DFT results

Fe2O(NO3)4 (space group C2); r2SCAN+U+rVV10; maximum atomic magnetic moment μ_max: 3.69 μB; magnetization: 0.00 T; min(E_non-FM) − EFM: -174 meV per magnetic atom
Al₃VZr₂ (space group P4/mmm, no. 123); r2SCAN; maximum atomic magnetic moment μ_max: 2.17 μB; magnetization: 0.00 T; spin polarization ratio at the Fermi energy (absolute value): 0.00 %; min(E_non-FM) − EFM: -194 meV per magnetic atom
Pt₇Co₃Mn₂ (space group P3̄m1, no. 164); r2SCAN; maximum atomic magnetic moment μ_max: 3.97 μB; magnetization: 1.06 T; spin polarization ratio at the Fermi energy (absolute value): 16 %; min(E_non-FM) − EFM: 10 meV per magnetic atom
FeTi3O8 (space group Immm); r2SCAN+U; maximum atomic magnetic moment μ_max: 3.36 μB; magnetization: 0.00 T; min(E_non-FM) − EFM: -28 meV per magnetic atom
Al₂Ni₇O₁₀ (space group P1̄, no. 2); r2SCAN+U; maximum atomic magnetic moment μ_max: 1.66 μB; magnetization: 0.40 T; min(E_non-FM) − EFM: -63 meV per magnetic atom
NbRu₄Ba₆TlO₁₈ (space group P3̄m1, no. 164); r2SCAN+rVV10; maximum atomic magnetic moment μ_max: 1.29 μB; magnetization: 0.00 T; min(E_non-FM) − EFM: -37 meV per magnetic atom
Mo₂CaO₄ (space group Fd3̄m, no. 227); r2SCAN+U; maximum atomic magnetic moment μ_max: 1.77 μB; magnetization: 0.00 T; min(E_non-FM) − EFM: -81 meV per magnetic atom
Rh₃Mo₂VTi₂C₄ (space group P6₃/mmc, no. 194); r2SCAN (remark: the magnetic order is undecided); maximum atomic magnetic moment μ_max: 0.82 μB; magnetization: 0.11 T; spin polarization ratio at the Fermi energy (absolute value): 15 %; min(E_non-FM) − EFM: 0.0 meV per magnetic atom
NiMgO₂ (space group R3̄m, no. 166); r2SCAN+U (remark: the magnetic order is undecided); maximum atomic magnetic moment μ_max: 1.70 μB; magnetization: 0.63 T
Sn₁₁Pd₁₂ZrLa₁₂ (space group Amm2, no. 38); r2SCAN; maximum atomic magnetic moment μ_max: 0.15 μB; magnetization: 0.01 T; spin polarization ratio at the Fermi energy (absolute value): 7 %; min(E_non-FM) − EFM: 13 meV per magnetic atom
Gd₃Si₆N₁₁ (space group P4bm, no. 100); r2SCAN (remark: the magnetic order is undecided); maximum atomic magnetic moment μ_max: 6.92 μB; magnetization: 0.34 T; min(E_non-FM) − EFM: -1 meV per magnetic atom
Mo₄IrSc₃O₁₆ (space group Immm, no. 71); r2SCAN+U; maximum atomic magnetic moment μ_max: 0.59 μB; magnetization: 0.00 T; min(E_non-FM) − EFM: -6.9 meV per magnetic atom
Ga₂Ni₅C (space group Cmm2, no. 35); r2SCAN (remark: the magnetic order is undecided); maximum atomic magnetic moment μ_max: 0.16 μB; magnetization: 0.02 T; spin polarization ratio at the Fermi energy (absolute value): 4 %; min(E_non-FM) − EFM: 0.0 meV per magnetic atom
Cu₄As₇TeO₂₄ (space group C2, no. 5); r2SCAN (remark: the magnetic order is undecided); maximum atomic magnetic moment μ_max: 0.61 μB
IrK₃O₅ (space group C2/m, no. 12); r2SCAN; maximum atomic magnetic moment μ_max: 0.60 μB; magnetization: 0.00 T; min(E_non-FM) − EFM: -11 meV per magnetic atom
YMn26Co27 (space group Pm-3m); r2SCAN; maximum atomic magnetic moment μ_max: 3.15 μB; magnetization: 1.97 T; spin polarization ratio at the Fermi energy (absolute value): 77 %; min(E_non-FM) − EFM: 15 meV per magnetic atom
AlFeZn₄O₇ (space group P2/m, no. 10); r2SCAN+U; maximum atomic magnetic moment μ_max: 3.75 μB; magnetization: 0.00 T; min(E_non-FM) − EFM: -90 meV per magnetic atom
Co5Ga3 (space group Cmmm); r2SCAN; maximum atomic magnetic moment μ_max: 2.21 μB; magnetization: 0.76 T; spin polarization ratio at the Fermi energy (absolute value): 43 %; min(E_non-FM) − EFM: 39 meV per magnetic atom
GaPt₃Co₂ (space group Cmmm, no. 65); r2SCAN (remark: the magnetic order is undecided); maximum atomic magnetic moment μ_max: 2.14 μB; magnetization: 0.65 T; spin polarization ratio at the Fermi energy (absolute value): 51 %; min(E_non-FM) − EFM: -1 meV per magnetic atom
Zn₁₂ScLa₁₁Si₁₂ (space group R32, no. 155); r2SCAN (remark: the magnetic order is undecided); maximum atomic magnetic moment μ_max: 0.12 μB; magnetization: 0.04 T; spin polarization ratio at the Fermi energy (absolute value): 9 %
RbSr3Cu11CoO16 (space group Cm); HSE06; maximum atomic magnetic moment μ_max: 1.72 μB; magnetization: 0.08 T
Ta3Co2Si (space group Fd-3m); r2SCAN; maximum atomic magnetic moment μ_max: 1.06 μB; magnetization: 0.28 T; spin polarization ratio at the Fermi energy (absolute value): 10 %; min(E_non-FM) − EFM: 7 meV per magnetic atom
Sr₅CsN₁₀ (space group Cmmm, no. 65); r2SCAN+rVV10; maximum atomic magnetic moment μ_max: 0.25 μB; magnetization: 0.00 T; spin polarization ratio at the Fermi energy (absolute value): 0.00 %
Bi₃Ti₄O₂ (space group P4/mmm, no. 123); r2SCAN; maximum atomic magnetic moment μ_max: 0.29 μB; magnetization: 0.00 T; spin polarization ratio at the Fermi energy (absolute value): 0.00 %; min(E_non-FM) − EFM: -4 meV per magnetic atom